First-principles data

HSE06 predicts that V_O near the a-La$_{2}$O$_{3}$/a-SiO$_{2}$ interface (a-SiO$_{2}$ side, 3.3 Å from interface 2, site with 2 Si nearest neighbors) (remark: one site in one model; a metastable level; this method missed its lab check) has a thermodynamic transition level ε(+1/0) relative to the valence band maximum of amorphous La$_{2}$O$_{3}$ of 0.63 eV, an E$_{C}$ − E$_{t}$ (+1/0, a-La$_{2}$O$_{3}$) of 4.10 eV, a thermodynamic transition level ε(+1/0) relative to the valence band maximum of amorphous SiO$_{2}$ of 2.82 eV and an E$_{C}$ − E$_{t}$ (+1/0, a-SiO$_{2}$) of 4.65 eV.